First-principles data

free-standing (101) slab of polar orthorhombic (Pca21) ZrO2 with 8 cation layers, polar c axis, coverage of 3 HCl per 37 Å² on each face | r2SCAN+rVV10 (remark: not checked against measurements) | energy of the crystal that it was cut from relative to the bulk monoclinic (P21/c) phase 34.8 meV per cation
a free-standing (001) film of 6 cation layers cut from tetragonal (P42/nmc) HfO2, indexed on a 3.6 × 3.6 × 5.2 Å cell, with 2 × (O added as a peroxide) on each face per 25 Å² cell | HSE06 on r2SCAN+rVV10 geometries (remark: not checked against measurements) | energy of the crystal that it was cut from relative to the bulk monoclinic (P21/c) phase 154.7 meV per cation